DFT results

r²SCAN+U shifted to the HSE06 gap gives Bi₂NiSnO₆ in P2₁/c, no. 14 a RI (long-wavelength limit) of 2.36, an electronic dielectric constant of 5.57, a real refractive index (589 nm) of 2.45, a Δn(λ → ∞) of 0.038, a birefringence at a wavelength of 589 nm of 0.041 and an Abbe number of 20. r²SCAN shifted to the HSE06 gap predicts that ScAlO3 in R-3 has a RI (long-wavelength limit) of 1.88, an electronic dielectric constant of 3.55, a real refractive index (589 nm) of 1.91, a Δn(λ → ∞) of 0.040, a birefringence at a wavelength of 589 nm of 0.042 and an Abbe number of 51. r²SCAN shifted to the HSE06 gap predicts that Tl2(HF2)2F in P-1 has a RI (long-wavelength limit) of 1.71, an electronic dielectric constant of 2.93, a real refractive index (589 nm) of 1.77, a Δn(λ → ∞) of 0.229, a birefringence at a wavelength of 589 nm of 0.301 and an Abbe number of 16. r²SCAN+rVV10 shifted to the HSE06 gap gives Zn₃MnTe₄ in P4̄3m, no. 215 a RI (long-wavelength limit) of 2.68, an electronic dielectric constant of 7.17, a real refractive index (589 nm) of 2.95, a direct absorption onset at α = 1 μm⁻¹ of 2.44 eV, a calculated E_onset − E_g of 0.09 eV and a direct absorption onset at α = 10 μm⁻¹ of 3.08 eV. r²SCAN shifted to the HSE06 gap+SOC gives Ca₅GeBi₂ in Pnma, no. 62 a RI (long-wavelength limit) of 3.58, an electronic dielectric constant of 12.8, a real refractive index (589 nm) of 4.06, a Δn(λ → ∞) of 0.061, a birefringence at a wavelength of 589 nm of 0.304 and a direct absorption onset at α = 1 μm⁻¹ of 0.71 eV. r²SCAN shifted to the HSE06 gap+SOC gives AgAsSe2 in P3m1 a RI (long-wavelength limit) of 3.84, an electronic dielectric constant of 14.8, a real refractive index (589 nm) of 3.40, a Δn(λ → ∞) of 0.909, a birefringence at a wavelength of 589 nm of 0.300 and a direct absorption onset at α = 1 μm⁻¹ of 0.51 eV. r²SCAN+rVV10 shifted to the HSE06 gap gives C13H16O2 in P-1 a RI (long-wavelength limit) of 1.69, an electronic dielectric constant of 2.86, a real refractive index (589 nm) of 1.72, a Δn(λ → ∞) of 0.181, a birefringence at a wavelength of 589 nm of 0.200 and an Abbe number of 32. r²SCAN shifted to the HSE06 gap+SOC predicts that C₂HN₃PbS in Pbca, no. 61 has a RI (long-wavelength limit) of 2.20, an electronic dielectric constant of 4.83, a real refractive index (589 nm) of 2.34, a Δn(λ → ∞) of 0.147, a birefringence at a wavelength of 589 nm of 0.171 and an Abbe number of 8.6. r²SCAN+rVV10 shifted to the HSE06 gap predicts that HgGe₂S₂ in R3̄m, no. 166 has a RI (long-wavelength limit) of 3.71, an electronic dielectric constant of 13.8, a real refractive index (589 nm) of 4.38, a Δn(λ → ∞) of 0.455, a birefringence at a wavelength of 589 nm of 0.557 and a direct absorption onset at α = 1 μm⁻¹ of 1.16 eV. r²SCAN+rVV10 shifted to the HSE06 gap predicts that CsAgInBr₆ in C2, no. 5 has a RI (long-wavelength limit) of 2.02, an electronic dielectric constant of 4.08, a real refractive index (589 nm) of 2.35, a Δn(λ → ∞) of 0.402, a birefringence at a wavelength of 589 nm of 1.163 and a direct absorption onset at α = 1 μm⁻¹ of 1.28 eV. r²SCAN shifted to the HSE06 gap gives Li2NpSe3 in Cmmm a RI (long-wavelength limit) of 2.43, an electronic dielectric constant of 5.91, a real refractive index (589 nm) of 2.76, a Δn(λ → ∞) of 0.186, a birefringence at a wavelength of 589 nm of 0.330 and a direct absorption onset at α = 1 μm⁻¹ of 1.97 eV. r²SCAN+rVV10 shifted to the HSE06 gap gives C₁₀H₁₂N₂O₂S in P1̄, no. 2 a RI (long-wavelength limit) of 1.74, an electronic dielectric constant of 3.02, a real refractive index (589 nm) of 1.78, a Δn(λ → ∞) of 0.161, a birefringence at a wavelength of 589 nm of 0.177 and an Abbe number of 25.